Computed values

Compound & Space group & System & Functional & one-dimensional root mean square displacement of yttrium atoms at 298 K (PBEsol) [Å] \\
\hline
yttrium aluminum carbide YAl$_{2}$C$_{2}$ & P-3m1, #164 & element: Y & PBEsol, harmonic & 0.059 \\